At the Stillinger-Weber (force field) level, ordered Hg0.4Zn0.6S0.6Te0.4 (space group Cm) shows a shear modulus (Hill average) of 25.37 GPa, a Young's modulus (Hill average) of 68.65 GPa, a highest zone-centre vibration of the computed cell of 435.5 cm⁻¹, a Poisson's ratio (Hill average) of 0.353, a longitudinal speed of sound in a polycrystal of 4.206 km/s and a transverse speed of sound in a polycrystal of 2.004 km/s. According to DFT-PBEsol, ordered In0.5Al0.5Te (space group Pnma) has a shear modulus (Hill average) of 11.77 GPa, a Young's modulus (Hill average) of 29.52 GPa, a Poisson's ratio (Hill average) of 0.254, a longitudinal speed of sound in a polycrystal of 2.564 km/s, a transverse speed of sound in a polycrystal of 1.472 km/s and an elastic Debye temperature of 156.1 K.